Simulation summary

According to HSE06 on r2SCAN geometries, an O atom (bonded to 1 Ga and 2 Zn; 3.80 Å from the defect) at interstitial H (charge +1; as a hydroxyl; nearest metals In at 2.5 Å, In at 2.5 Å, Zn at 2.6 Å, In at 2.7 Å and In at 2.7 Å) in InGaZnO<sub>4</sub> in a low-density amorphous state at 4.75 g/cm³ (remark: such values missed their lab check; a learned potential made the glass) has a ¹⁷O QCC (C_Q) of 4.42 MHz.